Compound; Symmetry; Case; Method; Remark; Result
monoclinic CsK₂RbAu₂P₂; Pm; (001) in-plane biaxial strain of +1%; r²SCAN; -; calculated smallest direct gap 1.204 eV
tetragonal CaNiCN; P4/nmm; -; SCAN; -; volume 11.0 Å³ per atom
cubic LaYPdZn; F4̄3m; -; PBEsol; -; elastic Debye temperature 197.4 K
RbSiH2; C2; +1% biaxial strain in the (100) plane; PBEsol; -; "lowest optical phonon at the zone centre (negative if imaginary) 55.47 cm⁻¹; mean electronic relative permittivity 3.534; long-wavelength refractive index (mean over directions) 1.880"
cubic RhCuAl₂; Fm3̄m; -; PBEsol; -; resistivity at 300 K 11.7 μΩ cm
hexagonal Ti₄GaSiC₂; P6̄m2; -; PBEsol; -; "lowest optical phonon at the zone centre (negative if imaginary) 109.4 cm⁻¹; resistivity from phonons at 300 K (in the basal plane) 15.81 μΩ cm; resistivity from phonons at 300 K (along c) 30.98 μΩ cm; electron-phonon coupling constant λ 0.222; electrons' mean free path at 300 K 10.10 nm"
orthorhombic CaMg₂CdO₄; Cmmm; -; PBEsol; -; "mean electronic relative permittivity 4.107; long-wavelength refractive index (mean over directions) 2.026"
trigonal GaB₂N₂P; P3m1; lattice parameters set to AlB₂N₂P values; LDA; doubtful; density of states within about 0.4 eV of the Fermi level 0.111 states/eV per atom